First-principles data

triclinic SnGe3Si8 (space group P1), neutral Si-site vacancy (site 5 of 8), 24-atom supercell, elemental reference states by LDA (remark: doubtful: it includes the strain energy of another functional's geometry) -> formation energy 1.86 eV
GST-124, neutral Ge-site vacancy in a sheet, 28-atom supercell, elemental reference states by GGA-PBEsol -> formation energy 1.46 eV
hexagonal WTaSe4 (space group P-6m2), neutral Se-site vacancy (next to 3 W), 24-atom supercell, elemental reference states by PET-OMAD-S (machine-learned potential) (remark: doubtful: it includes the strain energy of another functional's geometry) -> formation energy 3.62 eV
Na2TaNbO6 (space group R3), neutral O vacancy (site 2 of 2), 40-atom cell, from the pure elements by GGA-PBEsol (remark: doubtful: it includes the strain energy of another functional's geometry) -> formation energy 5.64 eV
BaTiO3 (space group Amm2), neutral O vacancy (next to 2 Ti), 30-atom cell, from the pure elements by SevenNet-0 (machine-learned potential) -> formation energy 5.51 eV
Ga3AlPAs3 (space group Amm2), neutral As interstitial, 32-atom cell, from the pure elements by LDA (remark: doubtful: it includes the strain energy of another functional's geometry) -> formation energy 2.78 eV
cubic In3SrNaP4 (space group P-43m), neutral In-site vacancy, 36-atom supercell, elemental reference states by SevenNet-0+D3(BJ) (machine-learned potential) -> formation energy 2.13 eV
B2 RuZr (space group Pm-3m), neutral Zr-on-Ru antisite defect, Zr-rich environment, 32 atoms per supercell by PET-OMat-S (machine-learned potential) -> formation energy 1.17 eV
rhombohedral Al2NP (space group R3m), neutral Al-site vacancy (4-fold site), biaxially strained by -1.5% in the (0001) plane (ordered-cell indices), supercell of 28 atoms, chemical potentials of the pure elements by GGA-PBE (remark: doubtful: it includes the strain energy of another functional's geometry) -> formation energy 0.88 eV
WMo3S6Se2 (space group P3m1), neutral Mo vacancy (site 2 of 3), 36-atom cell, from the pure elements by PBE+D3(BJ) -> formation energy 5.75 eV
monoclinic ordered GaP0.5As0.5 (space group P2), neutral Ga-site vacancy (site 4 of 4), 32-atom supercell, elemental reference states by LDA -> formation energy 3.76 eV
rhombohedral B2NP (space group R3m), neutral B-site vacancy (next to 3 N and 1 P), 28-atom supercell, elemental reference states by PET-OMat-S (machine-learned potential) -> formation energy 1.18 eV
triclinic ordered SnS0.5Se1.5 (space group P-1), neutral S-on-Se antisite defect (site 2 of 3), 24-atom supercell, elemental reference states by PBE+D3(BJ) -> formation energy -0.23 eV
rhombohedral Ga2BiLaO6 (space group R3), neutral Ga-site vacancy (site 1 of 2), 30-atom supercell, elemental reference states by SevenNet-0+D3(BJ) (machine-learned potential) -> formation energy 6.80 eV
GeSi2 (space group P3m1), neutral Ge vacancy (site 2 of 2), 24-atom cell, Ge-rich by RPBE (remark: doubtful: it includes the strain energy of another functional's geometry) -> formation energy 2.11 eV
trigonal ZnCdSeTe (space group P3m1), neutral Cd-site vacancy, 36-atom supercell, elemental reference states by PBE+D3(BJ) (remark: doubtful: it includes the strain energy of another functional's geometry) -> formation energy 2.95 eV
orthorhombic Zr3HfCN3 (space group Pmmm), neutral N-on-C antisite defect, 32-atom supercell, elemental reference states by GGA-PBE (remark: doubtful: it includes the strain energy of another functional's geometry) -> formation energy -1.45 eV
orthorhombic GaAlLu2B8 (space group Amm2), neutral Lu-site vacancy, 24-atom supercell, elemental reference states by r²SCAN -> formation energy 3.96 eV
monoclinic Nb2YLaO8 (space group C2), neutral O-site vacancy (site 1 of 4), 24-atom supercell, elemental reference states by SevenNet-0 (machine-learned potential) -> formation energy 5.99 eV
2H-aluminium nitride, neutral Al interstitial, N-rich chemical potentials, 36 atoms per supercell, biaxial ε∥ = -1.5% in (0001) by PET-OMat-S (machine-learned potential) -> formation energy 11.66 eV
orthorhombic ordered Sn0.75Ge0.25O2 (space group Immm), neutral O-site vacancy (site 2 of 3), 24-atom supercell, elemental reference states by SevenNet-l3i5 (machine-learned potential) -> formation energy 3.94 eV
tetragonal ZnCdMg6O8 (space group P4/mmm), neutral Mg-site vacancy (site 3 of 3), 32-atom supercell, elemental reference states by MACE-MPA-0 (machine-learned potential) -> formation energy 5.54 eV
trigonal ZrHfSe3Te (space group P3m1), neutral Hf-on-Zr antisite defect, 24-atom supercell, elemental reference states by rev-vdW-DF2 -> formation energy 0.08 eV
GeSb2Se2Te2 (space group R3m), neutral Ge-on-Se antisite (next to 3 Sb), 28-atom cell, from the pure elements by SCAN (remark: doubtful: it includes the strain energy of another functional's geometry) -> formation energy 0.99 eV
tetragonal Ti2CN (space group P4/mmm), neutral N-site vacancy, 32-atom supercell, elemental reference states by MACE-MPA-0 (machine-learned potential) -> formation energy 3.06 eV
orthorhombic ordered Zr0.5Ti0.5Si (space group Pmc2_1), neutral Zr-site vacancy, 32-atom supercell, elemental reference states by GGA-PBEsol -> formation energy 3.79 eV
tetragonal ZrSeF2 (space group P4/mmm), neutral Zr-site vacancy, 32-atom supercell, elemental reference states by LDA (remark: doubtful: it includes the strain energy of another functional's geometry) -> formation energy 5.51 eV
montroydite (mercury oxide), neutral O-site vacancy, Hg-rich environment, 32 atoms per supercell by PBE+D3(BJ) -> formation energy 0.49 eV
monoclinic Ag2Mg (space group C2/m), neutral Mg-site vacancy, Ag-rich environment, 36 atoms per supercell by GGA-PBE -> formation energy 0.77 eV
monoclinic Al4GaInN6 (space group Cm), neutral N-site vacancy (site 3 of 6), 36-atom supercell, elemental reference states by GGA-PBE -> formation energy 4.85 eV
tetragonal Al5Cu4Ir (space group P4/m), neutral Al-site vacancy (8-fold site), 30-atom supercell, elemental reference states by GGA-PBEsol -> formation energy 0.82 eV
hexagonal tungstic oxide (space group P6/mmm), neutral W-site vacancy, W-rich environment, 24 atoms per supercell by GGA-PBE -> formation energy 16.10 eV